Calculated properties

formula  space group  case  method  remark  energy of formation [eV]
Sc2ZrGa9  P4/mmm  neutral B interstitial, 48-atom cell, from the pure elements  LDA  doubtful: it includes the strain energy of another functional's geometry  1.70
In3Ga4AsSb6  P1  neutral arsenic-on-gallium antisite defect (As(Ga)) (site 1 of 4), 28-atom cell, from the pure elements  r2SCAN+rVV10  doubtful: it includes the strain energy of another functional's geometry  1.51
Ca5Mg4Al  P4/mmm  neutral calcium-site vacancy (V(Ca)) (site 1 of 3), 40-atom cell, from the pure elements  r2SCAN  doubtful  1.36
Mg2AsPO7  Cm  neutral oxygen-site vacancy (V(O)) (site 2 of 5), 55-atom cell, from the pure elements  LDA  doubtful: it includes the strain energy of another functional's geometry  2.95
VPt2Pd6  Fmmm  neutral palladium-site vacancy (v(Pd)) (next to 8 Pd, 2 Pt and 2 V), 27-atom cell, from the pure elements  PBEsol  -  1.47
ZrTiFe2  P4/mmm  neutral zirconium-site vacancy (V(Zr)), 32-atom cell, from the pure elements  HSE06  doubtful: it includes the strain energy of another functional's geometry  3.51
TiCuAl5  R3m  neutral copper-on-aluminum antisite defect (Cu(Al)) (site 1 of 5), 28-atom cell, from the pure elements  LDA  doubtful: it includes the strain energy of another functional's geometry  0.11
NbNiCuAl  F-43m  neutral Al-on-Nb antisite, 32-atom cell, from the pure elements  r2SCAN+rVV10  -  -0.74